{"formula": "Ni solute at the Σ13 (31-40)/[0001] symmetrical tilt grain boundary of hcp Ru", "case": "1 solute atom per 0.83 nm²", "xc": "r2SCAN", "remark": "only its sign was checked against measurements; the host has moments that may be an artifact", "Rice-Wang change in work of separation per solute atom, solute left in its as-cleaved position (negative if embrittling) [eV]": -0.08, "change in work of separation per unit area (solute left in its as-cleaved position) [J/m2]": -0.02}
{"formula": "bcc W Σ5 (210)[001] symmetrical tilt grain boundary with Sn impurity", "case": "1 solute atom per 0.90 nm²", "xc": "RPBE", "remark": "only its sign in r2SCAN was checked against measurements", "free-surface minus interface segregation energy per solute atom (Rice-Wang, negative = embrittling), with the most stable site on either fracture surface [eV]": -2.74}
{"formula": "phosphorus substituted for scandium at the coincidence-site-lattice (CSL) interface of Al3Sc(111) and Ru(0001)", "case": "Γ = 1/0.87 atoms/nm², 3:13 interface supercell, twisted by 16.1°, Ru lattice strained 2.7% and 2.7%", "xc": "r2SCAN", "remark": "this method missed its lab check; an idealized interface, with no sites tried inside the Ru; the conductor would break within itself first", "solute-induced change in the work of separation per solute atom in the Rice-Wang model, solute on the Al3Sc side after fracture (negative = embrittling) [eV]": 0.82, "change in work of separation per unit area, solute on the Al3Sc fracture surface [J/m2]": 0.15}
{"formula": "Al substituting for Si at the coincidence interface of Pnma NiSi(010) with Ta-terminated WC-type TaN(0001)", "case": "one solute atom per 1.42 nm², matched at 5:19 surface cells, rotated by 7.4°, TaN strained by 3.5% and -3%", "xc": "PBEsol", "remark": "the same calculation in r2SCAN missed its lab check; an idealized interface, with no sites tried inside the TaN; the conductor would break within itself first", "solute-induced change in the work of separation per solute atom in the Rice-Wang model, solute on the NiSi side after fracture (negative = embrittling) [eV]": -0.43}